DFT results

At the r2SCAN level, an O atom (bonded to 2 In, 1 Ga and 1 Zn; 3.63 Å from the defect) at an O vacancy (charge +2; the missing O was bonded to 3 In and 1 Zn; nearest metals In at 2.2 Å, In at 2.4 Å, Zn at 2.5 Å, In at 2.5 Å and Zn at 3.1 Å) in amorphous InGaZnO4 (remark: not checked against measurements; a learned potential made the glass; without the cell's charged background, about 0.2 eV higher per unit of positive charge; with the core hole its sign may differ) shows an O 1s BE shift (initial state only) vs. mean O BE of the defect-free film of 0.42 eV and an initial-state contribution to the O 1s binding energy shift, referenced to the same atom with no defect present of 0.19 eV.